* WMoTe4, sheet: PET-OMat-S (machine-learned potential) mean in-plane Young's modulus of the sheet 76.47 N/m
* HfSe2, sheet: CHGNet 0.3.0 (machine-learned potential) mean in-plane Young's modulus of the sheet 22.34 N/m